Formula  Space group  Theory  Calculated direct band gap [eV]
Cs2Ge2SiO7  P1  r²SCAN+rVV10  3.86
Na3FeCrV3O12  Ia-3  HSE  3.15
NaCa4B3N6  Im-3m  HSE  3.97
RbAl6Si2F27  R32  HSE  9.43